OH-terminated α-cristobalite SiO<sub>2</sub>(101) with 4.9 single Si-OH groups per nm², band of the Ru-C stretch of CH bonded to two C and Ru (mixed with the skeletal bend at C bonded to three C and Ru; skeletal bend at Ru bonded to five C and two O; one mode per cell) at the reacting site after the step O-H* + Ru(EtCp)(dmpd) → O-Ru(dmpd)* + EtCpH (dmpd = 2,4-dimethylpentadienyl), 1.6 nm² surface cell by r2SCAN+rVV10 (remark: such values missed their lab check in r2SCAN+rVV10; the product may have lower forms) -> harmonic wavenumber 462 cm-1, harmonic wavenumber with D in place of H 417 cm-1
β-Si<sub>3</sub>N<sub>4</sub>(0001) with 6.0 NH<sub>2</sub>/nm² and 6.0 NH/nm², band of the Si-N stretch of NH2 bonded to Si (one mode per cell) at the reacting site after the step N-Hf(NH2)(NMe2)2* + NH3 → N-Hf(NH2)2(NMe2)* + HNMe2 (earlier: Hf(NMe2)4 binds at N-H and loses NMe2 as HNMe2, then NH3 replaces the grafted group's NMe2 with NH2, releasing HNMe2), 1.5 nm² surface cell by GGA-PBEsol (remark: such values missed their lab check in r2SCAN+rVV10; another conformer than in r2SCAN+rVV10; the product may have lower forms) -> harmonic wavenumber 858 cm-1
amorphous HfO<sub>2</sub> surface carrying 6.7 × 10¹⁴ OH/cm², band of the Hf-O stretch of O bonded to Hf and Mo (the lower in wavenumber of 2 such; one mode per cell) at the reacting site after the step O-H* + MoO2Cl2 → O-MoO2Cl* + HCl, 1.2 nm² surface cell by rev-vdW-DF2 (remark: such values missed their lab check in r2SCAN+rVV10; one small patch, and a learned potential made the glass; the product may have lower forms) -> harmonic wavenumber 489 cm-1
Ru(0001), with a quarter layer of O in hcp hollows (2×2), band of the antisymmetric deformation of CH3 bonded to C (mixed with the umbrella of CH3 bonded to C; the lower in wavenumber of 2 such; one mode per cell) at the reacting site after the step ZnEt2 → ZnEt* + Et*, 1.0 nm² surface cell by rev-vdW-DF2 (remark: such values missed their lab check in r2SCAN+rVV10; the product may have lower forms) -> harmonic wavenumber 1318 cm-1
Ge, substitutional C atom neighboring an interstitial F atom (C<sub>Ge</sub>–F<sub>i</sub>), at the measured lattice, charge -1, C2v symmetry, local vibrational mode: the 3rd highest of 3 by GGA-PBEsol (remark: the cell may be too small) -> harmonic wavenumber (64-site cell, one k-point) 468 cm-1